Calculated properties

K2(NO2)(NO3) [P1], gap: G0W0 by G0W0@r2SCAN => calculated G0W0 direct quasiparticle gap 7.36 eV